First-principles data

1. La2O3(110) (Ia-3)/Ge3N4(10-10) (P31c) interface: r2SCAN+rVV10 with HSE06 band edges valence band step from Ge3N4 to La2O3 -1.13 eV, conduction band step from Ge3N4 to La2O3 -0.04 eV
2. LaCuO2(01-12) (R-3m)/Cu2ZnSiS4(010) (Pmn21) interface: r2SCAN+rVV10 with HSE06 band edges valence band step from Cu2ZnSiS4 to LaCuO2 -0.70 eV, conduction band step from Cu2ZnSiS4 to LaCuO2 0.41 eV